r²SCAN+rVV10 gives BiIr₂Sb₅ [C2/m] a shear modulus of 65 GPa and a Young's modulus of 163 GPa.